Zr5Al in Cmmm by r2SCAN+rVV10 → formation energy -0.18 eV per atom
Ba2Ni3 in P-3m1 by PET-OMat-S (machine-learned potential) → volume 27.8 Å³ per atom
CaMn2As2 in P-3m1, (0001) plane strained biaxially by +3% by PBEsol (remark: not the ground state) → net magnetic moment 0.99 μB per atom
SrNiSO6 in P312 by r2SCAN+rVV10 → mean electron effective mass 2.99 electron masses
Cd6MgS7 in R3m by r²SCAN (remark: without LO-TO splitting) → highest zone-center phonon frequency 376 cm⁻¹
Zn3CdSSe2Te in P1 by TPSSh → computed band gap 1.86 eV
HgBe3STe3 in Amm2 by PBEsol → highest zone-centre vibration of the computed cell 528.8 cm⁻¹
Sc2Co3Ir3B4 in Cmmm by r²SCAN → formation energy -0.57 eV per atom
TiRuGa in P-62m by HSE06 → density of states within about 0.2 eV of the Fermi level 0.190 states/eV per atom
BaPdGe3 in I4mm by HSE06 → volume 21.7 Å³ per atom
ordered SrSe0.8Te0.2 in Immm, uniaxial strain ∥ [001]: +2.4% by optB88-vdW → volume 32.4 Å³ per atom
Pt2CuZn5 in I4/mmm by r²SCAN → resistivity at 300 K 9.8 μΩ cm